[r²SCAN ΔSCF] TiN(001)/HfO2(010)/TiN(001) heterostructure with HfO2 in the monoclinic phase, added Mg atom (bonded to 5 O at 1.92 to 2.38 Å; 3.2 Å into the monoclinic HfO2(010) from the electrode's outer plane) at Mg on Hf's site (3.2 Å into the monoclinic HfO2(010) from the electrode's outer plane) in a stack (remark: atoms' shifts narrowly missed their lab check; one small model of the interface; the stack has a lower, rebuilt form; the oxide's binding energies are probably too high): Fermi-level-referenced Mg 2p binding energy (calibrated with one measured line) = 50.64 eV
[PBEsol on r²SCAN geometries] hexagonal V2AlC [No. 194], Cr_i diffusion: Cr magnetic moment at the saddle point = 0 μ_B
[DFT (r2SCAN)] Pd2Al3 [P-3m1], (11-20) surface, D513 structure, 16.9 Å slab, relaxed in the 1×1 cell, cut between atomic planes 2.11 Å apart, with Pd and Al outermost on both sides, for the Al atom 2.09 Å below the outermost atom: outward relaxation relative to the bulk-terminated position = 0.02 Å, in-plane displacement from the bulk position = 0.01 Å, net Bader charge = 1.75 e, shortest aluminum-palladium distance = 2.514 Å
[hybrid DFT (HSE06)] rhombohedral Bi2Se3 [R-3m], Fe on Bi's site: d_NN(Fe–Se) at q = 0 = 2.54 Å, off-center distance of the Fe dopant, charge state 0 = 0.18 Å, d_NN(Fe–Se) at q = -1 = 2.64 Å, off-center distance of the Fe dopant, charge state -1 = 0.16 Å